| Formula | Symmetry | Case | Theory | Remark | Result |
|---|---|---|---|---|---|
| Si(NH<sub>2</sub>)<sub>2</sub>(OH)-N(SiH<sub>3</sub>)<sub>2</sub> + HO<sub>2</sub>⁻ (O-O intact) in aqueous solution, Si-N bond cleavage (silicon nitride cluster model) | - | 1 M etchant, 3 more waters treated explicitly, associative channel | ωB97M-V/C-PCM//B3LYP-D4 | this method missed its lab check | Gibbs energy of the reactant complex relative to the separated reactants (25 °C) 0.5 kJ/mol; Gibbs energy of the first transition state relative to the separated reactants (Si-O forms, 25 °C) 64.4 kJ/mol; Gibbs energy of the first intermediate relative to the separated reactants (adduct, 25 °C) 11.5 kJ/mol; Gibbs energy of the second intermediate relative to the separated reactants (adduct, 25 °C) 65.7 kJ/mol; Gibbs energy of the third transition state relative to the separated reactants (Si-N breaks, 25 °C) 65.9 kJ/mol; Gibbs energy of the product complex relative to the separated reactants (25 °C) -22.3 kJ/mol |
| Zn_3 adsorbed on the (2×2) O(hcp)/Ru(0001) surface at 0.25 ML O coverage | - | energetically best mounded or standing shape | r2SCAN+rVV10 | the slab's magnetism may be an artefact | shortest Zn-Zn distance within the cluster 2.39 Å; shortest distance to a surface Ru atom 2.55 Å; net Bader charge on the cluster 0.49 e; net Hirshfeld spin moment on the cluster 0.0 μB; adhesion energy against the free cluster frozen in this shape (positive if bound) 2.69 eV |
| a shorted capacitor of polar (Pca21) Hf0.5Zr0.5O2 (001) between Mo(110) electrodes | - | 8 cation planes thick, ordered alloy, bcc Mo strained to fit the film, abrupt single-domain model, polarization counted from cubic fluorite, with Zr in place of all the outermost cations at its top interface | LDA on r2SCAN+rVV10 geometries | not checked against measurements; such voltages were far off in lab checks, mostly with the wrong sign | built-in voltage (top electron barrier minus bottom, at zero displacement field) 0.38 V |
| a-GaZnO (Ga:Zn = 2:1) | - | O atom (bonded to 2 Ga and 1 Zn; 2.69 Å from the defect) at an O vacancy with one H 4.1 Å away (charge -1; as H on metal; the missing O was bonded to 2 Ga and 1 Zn; the metals nearest to the vacant site are Zn at 1.3 Å, Ga at 1.4 Å, Ga at 2.5 Å, Ga at 3.3 Å and Ga at 3.7 Å) | HSE06 on r2SCAN geometries | such values missed their lab check; a learned potential made the glass; metals trap two of the electrons; includes a lasting rearrangement of the glass | quadrupole coupling C_Q of ¹⁷O 3.83 MHz |
| lead-doped R3m InGaZnO<sub>4</sub> with a dopant concentration of 3.1×10²¹ cm⁻³ (25% of the indium sites) | - | Ga and Zn ordered into separate layers, periodic impurities in the neutral charge state, lattice vectors from r2SCAN before doping, SOC off | LAK on r2SCAN geometries | not checked against measurements; its carriers are neither clearly free nor bound | magnetic moment per dopant 0.64 μB; magnetic moment on Pb 0.23 μB; magnetic moment on Pb's neighbors 0.43 μB |
| rock-salt MgO with 1 B for Mg and 1 Li for Mg in 16 formula units | - | lowest arrangement found, stress-free, space group Cm, pseudocubic axes a ≤ b ≤ c, single domain at 0 K and fixed strain | LDA | the same calculation in r2SCAN+rVV10 missed its lab check; r2SCAN+rVV10 misses the rise in permittivity seen in real (Be,Mg)O films | lowest principal static permittivity 9.19; middle principal static permittivity 9.55; highest principal static permittivity 10.0 |
| interstitial O in amorphous In-Ga-Zn oxide (In:Ga:Zn = 2:1:3) | - | at a site where it rests at charge 0 as a peroxide ion, with O bonded to Zn at 1.95 Å, Zn at 2.13 Å, In at 2.24 Å, and O bonded to Zn at 2.02 Å, Ga at 2.16 Å, Zn at 2.47 Å | HSE06 | a learned potential made the glass; not checked against measurements, and a related check on crystals missed; one site in one model | transition level above valence band (0/-2) 1.39 eV |
| bare monoclinic ZrO2(-111) | - | Cl atom (bonded to Cl, and to Zr of the surface) of intact adsorbed Cl2, coverage 0.75 per nm² | r2SCAN+rVV10 | at best metastable, as a reacted form is lower | bond length Cl-Cl 2.07 Å; bond length Cl-Zr (to the surface) 2.68 Å; height above the adsorbate-free surface's top heavy atom 1.2 Å |
| a-InGaO (In:Ga = 1:2) | - | O atom (bonded to 1 In and 2 Ga; 3.98 Å from the defect) at an O vacancy with one H 3.4 Å away (charge +1; as H on metal; the missing O was bonded to 1 In and 3 Ga; the metals nearest to the vacant site are Ga at 1.8 Å, Ga at 2.0 Å, Ga at 2.2 Å, In at 2.7 Å and Ga at 3.3 Å) | r2SCAN | such values missed their lab check; a learned potential made the glass | quadrupole coupling C_Q of ¹⁷O 5.83 MHz; field-gradient asymmetry η 0.36 |
| SnS-type GeS monolayer, uncharged 180° domain wall | - | at +4% strain along the armchair axis with the other axis held, started on a row with an upper metal, two walls per 6 cells | r2SCAN+rVV10 | not checked against measurements; the wall may be at a saddle, and functionals differ widely | wall energy (negative if stripes are preferred) 248.64 meV/Å; peak polar displacement between the walls as a share of the uniform layer's 1.08 |
| P21/c Hf<sub>0.5</sub>Zr<sub>0.5</sub>O<sub>2</sub> with S substituting for 1.56% of the anions | - | σ = 0, single SQS configuration, Hf<sub>16</sub>Zr<sub>16</sub>O<sub>63</sub>S | r2SCAN+rVV10 | not checked against measurements | shortest edge of the pseudocubic cell 5.115 Å; middle edge of the pseudocubic cell 5.242 Å; longest edge of the pseudocubic cell 5.243 Å |
| bare GaN(10-10) | - | surface N atom (bonded to 3 Ga, and to Si of the adsorbate; 0.2 Å above the adsorbate-free surface's top heavy atom) beside reacted SiCl4 (split into Cl3Si (on Ga and N) and Cl (on Ga)), coverage 1.01 per nm² | r2SCAN on r2SCAN+rVV10 geometries | other products may be lower | Bader charge of N (ground state) -1.88 e; Bader charge of N (with the core hole, counting its charge) -1.51 e |
| bond scission of adsorbed CH<sub>3</sub>C(CH<sub>2</sub>)(CH<sub>3</sub>)NH<sub>2</sub> that gives CH<sub>3</sub>C(CH<sub>2</sub>)<sub>2</sub>NH<sub>2</sub>* and H* on platinum (111) | - | - | harmonic transition-state theory on r2SCAN+rVV10//rev-vdW-DF2 | the same calculation in rev-vdW-DF2 missed its lab check on barriers | log10 of the forward rate constant in s⁻¹ (200 °C) 7.1; log10 of the forward rate constant in s⁻¹ (300 °C) 8.1; log10 of the forward rate constant in s⁻¹ (400 °C) 8.7; log10 of the backward rate constant in s⁻¹ (300 °C, per site at unit coverages) 3.5 |
| reaction MoO2(acac)2* → MoO(acac)2* + O* on Mo(110) precovered with 1.7 acac per nm² | - | 1.75 nm² cell, acac: acetylacetonate | harmonic transition-state theory on optB88-vdW//rev-vdW-DF2 | the same calculation in rev-vdW-DF2 missed its lab check on clean surfaces' barriers; the saddle has no imaginary mode on a rigid slab; the layer rearranges into a higher form than its reference, and a lower one may exist; the search may have missed a lower arrangement of the layer; may be too fast, as any rise to the separated fragments isn't counted | log10 of the forward rate constant in s⁻¹ (200 °C) 1.8; log10 of the forward rate constant in s⁻¹ (300 °C) 3.7; log10 of the forward rate constant in s⁻¹ (400 °C) 5.0; log10 of the reaction probability per collision from the gas (300 °C, if the layer doesn't block it) 0.0 |
| the reaction SiH3N(CH3)2* → N(CH3)2* + SiH3* on Si-terminated CoSi2(111) precovered with 3.4 acac per nm² | - | 1.49 nm² cell, acac: acetylacetonate | optB88-vdW//rev-vdW-DF2 | the same calculation in rev-vdW-DF2 missed its lab check on clean surfaces' barriers; the surface itself rearranges; the layer rearranges into a lower form than its reference; an adsorbed state may be short-lived; it may split as it lands; the layer has a lower arrangement that the search missed; counts from the reactant's rearranged layer; the top may be too high, as its layer is in a higher form than the reactant's | activation barrier from the adsorbed reactant 1.69 eV |
| amorphous SiO2 with 4.1 OH per nm² | - | etch step (*O)2SiF2 + SF4(g) → (*O)SiF3 + *OSF3 (SF4 breaking the Si-O back bond; once the site has reacted with 1 HF), at the Si that starts bonded to F at 1.57, F at 1.58, O at 1.59 and O at 1.61 Å, whose 1.61 Å bond breaks, 1.45 nm² cell | RPBE//r2SCAN+rVV10 | r2SCAN+rVV10 missed its lab check on barriers; a higher saddle may lie on the way; a lower path may exist; one patch of a glass that a learned potential made; one site of one small amorphous model; the surface is metastable, as it has a lower form | activation barrier (from the adsorbed state) 1.15 eV; transition-state energy (relative to the separated reactants) 1.17 eV; reverse barrier 0.89 eV |
| AlN(10-10) with one NH<sub>2</sub> on each surface Al atom and one H on each surface N atom | - | surface N atom (bonded to 2 H and Al, and to Al of the adsorbate; 0.1 Å above the adsorbate-free surface's top heavy atom; one of 2 alike) beside intact adsorbed AlCl3, surface concentration Γ = 1.08 nm⁻² | r2SCAN+rVV10 | - | bond length N-H 1.02 Å; bond length N-Al 1.92 Å; bond length N-Al (to the adsorbate) 1.96 Å |
| cubic Y<sub>2</sub>O<sub>3</sub> | - | vacancy-N pair (V<sub>O</sub>–N<sub>O</sub>), charge +2, spin 1/2, about C1 symmetry, nucleus: O with 4 Y at 2.21 to 2.34 Å, 3.28 Å from the atom with the most spin | r2SCAN on HSE06 geometries | - | quadrupole coupling eQVzz/h of ¹⁷O -0.95 MHz; net spin on the atom (in its Voronoi cell) 0.013 electrons |
| a-InGaO (In:Ga = 3:1) | - | In atom (bonded to 6 O at 2.10 to 2.22 Å), quenched structure 8, no defects | HSE06 on r2SCAN geometries | such values missed their lab check, which had only other elements; a learned potential made the glass | quadrupole coupling C_Q of ¹¹⁵In 140 MHz |
| 2H-WS<sub>2</sub> | P6<sub>3</sub>/mmc | Ta-N pair (Ta<sub>W</sub>–N<sub>S</sub>), 2H polytype, at the measured lattice, charge 0, Cs symmetry, local vibrational mode: the highest of 4 | HSE06 | - | harmonic wavenumber 645 cm-1 |
| bixbyite In2O3 | Ia-3 | Ru on In's site, charge +1, spin 1, on the In site with 6 O at a mean 2.18 Å, about Ci symmetry, nucleus: In with 6 O at 2.13 to 2.25 Å, 3.35 Å from the atom with the most spin, mean of 2 alike | HSE06 | the isotropic part lacks core polarization | isotropic ¹¹⁵In hyperfine coupling a -4.70 MHz; axial ¹¹⁵In hyperfine coupling b (A∥ = a + 2b) 0.53 MHz |
| rhombohedral perovskite AlLaO<sub>3</sub> | - | Sn-for-Al substitution, lowest formation energy configuration for each q | HSE06 | rough, as the host's stress is far from linear; it may have changed its form; a charge isn't stable at this strain; not checked against measurements | transition level above the valence band top at +1% strain under uniaxial stress along [100] in the most favourable orientation (+1/-1) 5.168 eV |
| isolated Mn adatom at a close-packed step edge of Ir(100) | - | - | PBEsol | the same calculation in r2SCAN+rVV10 missed its lab check on barriers | hopping barrier on the upper terrace 0.820 eV; hopping barrier along the step's foot 0.649 eV; barrier for descending the step by a hop, from its upper edge 1.170 eV; Ehrlich-Schwoebel barrier by a hop (descent saddle less terrace saddle) 0.388 eV |
| MgO (magnesium oxide) | Fm-3m | Os-for-Mg substitution, overall spin moment 0 μB when the defect charge is 0, 1 μB when it is -1 | HSE06 | from an extrapolated curve; such values missed their lab check | relaxation energy (charge -1, from the geometry of charge 0) 1.78 eV; Huang Rhys factor (charge -1, from the geometry of charge 0) 30 |
| initially bare rutile GeO2(110), after replacing 5.6 O per nm² by S | - | reaction O(surface) + 1/2 S2(g) → S(surface) + 1/2 O2(g), simulation cell with a 1.07 nm² cross-section parallel to the surface | rev-vdW-DF2//r2SCAN+rVV10 | not checked against measurements; a rebuilt layer, which a real surface needn't reach; sensitive to the slab's thickness | mean reaction energy (from zero up to this coverage) 1.63 eV |
| the aqueous cleavage of the Si-Si bond of SiF3-SiF3 (a cluster model of silicon) by OH⁻ | - | 3 further explicit waters, etchant at 1 mol/L, associative path | ωB97M-V/SMD//B3LYP-D4 | this method missed its lab check; in ωB97M-V/SMD it lies below a neighboring minimum, so is no barrier from that side | Gibbs energy of the fourth transition state relative to the separated reactants (Si-O forms and 2 H transfers, 25 °C) -104.2 kJ/mol |
| a free-standing (101) film of 4 cation layers cut from polar orthorhombic (Pca21) Hf0.5Zr0.5O2 | - | polar axis c, Hf and Zr in alternate planes, with 1 × (F⁻ added on the positive face and O replaced by F on the negative face) per 37 Å² cell | r2SCAN+rVV10 | not checked against measurements; the bare film is only metastable | energy change from the bare film (per pair of charges put on the faces, taking up HF and giving off H2O, negative if favorable) -3.749 eV; change in ionisation energy from the bare film (from the bulk band edge, mean of both faces) 1.29 eV |
| gas-phase reaction [Y(NHMe)3]2 → 2 Y(NHMe)3 | - | - | a collision-limit estimate on CCSD(T)//PBE0-D3(BJ) | not checked against measurements | log10 of an upper bound on the high-pressure rate constant in s⁻¹ (400 °C) -0.6 |
| amorphous 1:4:1 indium-gallium-zinc oxide | - | Zn atom (bonded to 4 O; 3.86 Å from the defect) at interstitial H (charge -1; as H on metal; nearest metals In at 1.9 Å, Ga at 1.9 Å, Zn at 2.6 Å, Ga at 2.8 Å and Zn at 3.1 Å) | HSE06 on r2SCAN geometries | such values missed their lab check; a learned potential made the glass; usually not the lowest form at this charge; includes a lasting rearrangement of the glass | quadrupole coupling C_Q of ⁶⁷Zn 15.6 MHz |
| the reaction Ni(tmeda)Cl2* + AlH3* → Ni(tmeda)Cl* + AlH3Cl* on Al-terminated NiAl(100) | - | tmeda: tetramethylethylenediamine | rev-vdW-DF2 | this method missed its lab check | activation barrier from the separately adsorbed reactants 0.54 eV |
| unmodified aluminum (111) | - | ordered monolayer of the carboxylic acid C12H24O3 (R-COOH → RCOO* + ½ H2, R = 11-hydroxyundecyl), molecular coverage 4.15 nm⁻², 2 per periodic cell | r2SCAN+rVV10 on rev-vdW-DF2 geometries | not checked against measurements; a thicker slab binds a little more weakly | reaction energy per molecule (from the uncoated surface and the gas, negative if favourable) -2.68 eV |
| Nb | Im-3m | free-standing 1.17 nm thick (110) film, 5 atomic layers, with 6.4 O atoms/nm² adsorbed in an ordered layer on the top face | r2SCAN | - | height of O above the film's highest atom 1.09 Å; shortest distance from adsorbed O to Nb 2.08 Å |